partially F-exchanged GaN(10-10) (2.0 NH2 per nm² replaced by F), originally with one NH2 on each top Ga and one H on each top N, 0.99 nm² supercell by r2SCAN+rVV10 (remark: from a provisional projection) => mean F-Ga ICOHP for added fluorine bonded to 1 Ga -6.54 eV, mean ICOBI per F–Ga bond, added F with 1 Ga neighbors 0.59
chlorinated monoclinic HfO2(-111) with 2.3 terminal Cl per nm² and 6.9 bridging Cl per nm², one impact of a neutral 25 eV Ar atom, incident along the normal, aimed at a point 0.1 Å from the highest Hf atom, on a line that passes 0.10 Å from Hf at the top and 1.27 Å from O 1.5 Å below the top, slab at 0 K, at the moment of the greatest force on the projectile by r2SCAN molecular dynamics (remark: the total energy wasn't well conserved; one trajectory, not a mean) => projectile kinetic energy Ek 1.41 eV
α-cristobalite SiO2(101) surface with 4.9 single silanols/nm², etch step (*O)3Si(SH) + H2O(g) → (*O)2Si(OH)(SH) + *OH (H2O breaking the Si-O back bond), cell area 1.63 nm² by r2SCAN+rVV10 => change in zero-point energy from the adsorbed reactant to the transition state -0.06 eV, zero-point contribution to the adsorption energy of the reactant 0.11 eV
elementary step CHCHCHCHCH* + * → CHCHCH* + C2H2* on Al-terminated NiAl(100) by rev-vdW-DF2 => C–C separation in the transition state of the bond undergoing scission 2.22 Å, abs(ν_imag) at the TS, rigid slab 266 cm^-1, q_Bader(ads) at the TS -3.66 e, zero-point energy correction to the forward activation energy -0.06 eV